Calculated properties

Crystal  Space group  System  Functional  Lowest ω_opt(Γ) (< 0 if imaginary) [cm^-1]
Ni₄BC  P4/mmm, No. 123  keeping the Ag₄BC lattice  PBEsol  -280.6
RbRhTe2  R-3m  -  PBEsol  62.95